At the r2SCAN+rVV10 level, an isolated slab with 8 metal-atom layers built from bulk ferroelectric Pca21 HfO2 in the (011) orientation (polar axis c, bare, faces named by its polarization as cut) (remark: this method missed its lab check; the film left that phase as it relaxed, and what it became depends on the search) shows a change from the bulk in the spacing between cation layers 1 and 2 (counted from the polarization's positive face) of -36.7 %, a change from the bulk in the spacing between cation layers 2 and 3 (counted from the polarization's positive face) of 40.8 %, a change from the bulk in the spacing between cation layers 3 and 4 (counted from the polarization's positive face) of -29.2 %, a change from the bulk in the spacing between cation layers 4 and 5 (counted from the polarization's positive face) of 36.0 %, a change from the bulk in the spacing between cation layers 5 and 6 (counted from the polarization's positive face) of -29.2 % and a change from the bulk in the spacing between cation layers 6 and 7 (counted from the polarization's positive face) of 40.8 %.
At the r2SCAN+rVV10 level, a free-standing (-111) film of 2 cation layers cut from monoclinic (P21/c) Hf0.5Zr0.5O2 (Hf and Zr in alternate planes, with 4 H2O taken up on each face per 44 Å² cell) (remark: not checked against measurements) shows a change from the bulk in the spacing between cation layers 1 and 2 (counted from the surface, mean of both faces) of -0.3 %.
According to r2SCAN+rVV10, a free-standing (101) film of 8 cation layers cut from polar orthorhombic (Pca21) ZrO2 (polar axis c, with 1 × (OH⁻ added on the positive face and H⁺ added on the negative face) per 37 Å² cell) (remark: not checked against measurements) has a change from the bulk in the spacing between cation layers 1 and 2 (counted from the polarization's positive face) of -9.3 %, a change from the bulk in the spacing between cation layers 2 and 3 (counted from the polarization's positive face) of 1.0 %, a change from the bulk in the spacing between cation layers 3 and 4 (counted from the polarization's positive face) of 0.1 %, a change from the bulk in the spacing between cation layers 4 and 5 (counted from the polarization's positive face) of 0.4 %, a change from the bulk in the spacing between cation layers 5 and 6 (counted from the polarization's positive face) of -1.8 % and a change from the bulk in the spacing between cation layers 6 and 7 (counted from the polarization's positive face) of 5.1 %.